First-principles data

Q: What does r2SCAN with the gap of HSE06, with independent particles give for stannite-type Cu2MnSnS4?
A: The Im(ñ) of the film at 248 nm is 1.06 and the n (film, λ = 248 nm) is 2.68.

Q: What does r2SCAN with the gap of HSE06, with independent particles give for AgV2O6 (space group P-1)?
A: The Im(ñ) of the film at 248 nm is 1.62 and the n (film, λ = 248 nm) is 2.58.

Task: estimate the r2SCAN, with independent particles result for SrZnBi2 (space group I4/mmm).
Answer: Im(ñ) of the film at 248 nm 2.77 and n (film, λ = 248 nm) 1.45

Q: What does r2SCAN+rVV10 with the gap of HSE06, with independent particles give for PbGa2O4 (space group Ama2)?
A: The Im(ñ) of the film at 248 nm is 0.26 and the n (film, λ = 248 nm) is 2.64.

Q: What does r2SCAN, with independent particles give for SrAgBi (space group P63/mmc)?
A: The Im(ñ) of the film at 248 nm is 1.97 and the n (film, λ = 248 nm) is 1.59.

Q: What does r2SCAN+U with the gap of HSE06, with independent particles give for ScWO4 (space group P2/c)?
A: The Im(ñ) of the film at 248 nm is 0.80 and the n (film, λ = 248 nm) is 2.92.

Q: What does r2SCAN+U with the gap of HSE06, with independent particles give for Fe2O(SO4)2 (space group Cmce)?
A: The Im(ñ) of the film at 248 nm is 0.82 and the n (film, λ = 248 nm) is 2.27.

Task: estimate the r2SCAN+U with the gap of HSE06, with independent particles result for NiTiTeO6 (space group P-31c).
Answer: Im(ñ) of the film at 248 nm 0.64 and n (film, λ = 248 nm) 2.70

Task: estimate the r2SCAN with the gap of HSE06, with independent particles result for inverse trirutile Cr2TeO6.
Answer: Im(ñ) of the film at 248 nm 0.35 and n (film, λ = 248 nm) 2.45

Q: What does r2SCAN+U with the gap of HSE06, with independent particles give for α-VO(SO4)?
A: The Im(ñ) of the film at 248 nm is 0.01 and the n (film, λ = 248 nm) is 2.08.

Task: estimate the r2SCAN, with independent particles result for RbAu4Bi4 (space group P4_2/nmc).
Answer: Im(ñ) of the film at 248 nm 2.12 and n (film, λ = 248 nm) 1.17

Q: What does r2SCAN+rVV10 with the gap of HSE06, with independent particles give for ordered Sn0.25Si0.75Te (space group R3m)?
A: The Im(ñ) of the film at 248 nm is 2.30 and the n (film, λ = 248 nm) is 1.31.

Q: What does r2SCAN, with independent particles give for LaScSi (space group I4/mmm)?
A: The Im(ñ) of the film at 248 nm is 1.98 and the n (film, λ = 248 nm) is 2.08.

Q: What does r2SCAN+U with the gap of HSE06, with independent particles give for Ag2CuFeO4 (space group P2/m)?
A: The Im(ñ) of the film at 248 nm is 1.58 and the n (film, λ = 248 nm) is 2.73.

Task: estimate the r2SCAN, with independent particles result for WAl12 (space group Im-3).
Answer: Im(ñ) of the film at 248 nm 3.22 and n (film, λ = 248 nm) 1.05

Q: What does r2SCAN, with independent particles give for AuCu3-type YIn3 (space group Pm-3m)?
A: The Im(ñ) of the film at 248 nm is 2.65 and the n (film, λ = 248 nm) is 1.35.

Task: estimate the r2SCAN, with independent particles result for UAlGe2 (space group P4/mmm).
Answer: Im(ñ) of the film at 248 nm 2.69 and n (film, λ = 248 nm) 2.13

Q: What does r2SCAN, with independent particles give for YHf3N4 (space group P6_3/mmc)?
A: The Im(ñ) of the film at 248 nm is 0.88 and the n (film, λ = 248 nm) is 2.56.

Task: estimate the r2SCAN+U with the gap of HSE06, with independent particles result for AcFeO3 (space group Pm-3m).
Answer: Im(ñ) of the film at 248 nm 0.72 and n (film, λ = 248 nm) 3.15

Q: What does r2SCAN+U with the gap of HSE06, with independent particles give for LiCrTiO4 (space group P4_322)?
A: The Im(ñ) of the film at 248 nm is 0.14 and the n (film, λ = 248 nm) is 2.39.

Task: estimate the r2SCAN+rVV10, with independent particles result for ordered Hf0.5Ti0.5C (space group R-3m).
Answer: Im(ñ) of the film at 248 nm 2.08 and n (film, λ = 248 nm) 2.40

Task: estimate the r2SCAN+rVV10, with independent particles result for Th4SbTe3 (space group P4/mmm).
Answer: Im(ñ) of the film at 248 nm 2.43 and n (film, λ = 248 nm) 2.49

Q: What does r2SCAN+rVV10, with independent particles give for Sc4Sb3S (space group Cmmm)?
A: The Im(ñ) of the film at 248 nm is 1.99 and the n (film, λ = 248 nm) is 1.93.

Q: What does r2SCAN, with independent particles give for LaNiAg (space group Cmcm)?
A: The Im(ñ) of the film at 248 nm is 2.20 and the n (film, λ = 248 nm) is 1.39.

Q: What does r2SCAN, with independent particles give for Y5SiS4 (space group I4/m)?
A: The Im(ñ) of the film at 248 nm is 1.09 and the n (film, λ = 248 nm) is 2.27.

Q: What does r2SCAN with the gap of HSE06, with independent particles give for Ba2Sn (space group Pnma)?
A: The Im(ñ) of the film at 248 nm is 1.72 and the n (film, λ = 248 nm) is 1.07.

Task: estimate the r2SCAN, with independent particles result for 1T-TiTe2.
Answer: Im(ñ) of the film at 248 nm 2.06 and n (film, λ = 248 nm) 1.58

Q: What does r2SCAN, with independent particles give for Ca5As3 (space group P6_3/mcm)?
A: The Im(ñ) of the film at 248 nm is 1.79 and the n (film, λ = 248 nm) is 1.81.

Q: What does r2SCAN, with independent particles give for TiFe (space group Pm-3m)?
A: The Im(ñ) of the film at 248 nm is 3.88 and the n (film, λ = 248 nm) is 1.36.

Task: estimate the r2SCAN with the gap of HSE06, with independent particles result for Gd2Zr2O7 (space group Fd-3m).
Answer: Im(ñ) of the film at 248 nm 0.00 and n (film, λ = 248 nm) 2.40

Task: estimate the r2SCAN+U with the gap of HSE06, with independent particles result for Ca4Fe9O17 (space group P1).
Answer: Im(ñ) of the film at 248 nm 0.82 and n (film, λ = 248 nm) 2.32

Q: What does r2SCAN+U with the gap of HSE06, with independent particles give for Ca2FeCrO5 (space group Pnma)?
A: The Im(ñ) of the film at 248 nm is 0.36 and the n (film, λ = 248 nm) is 2.50.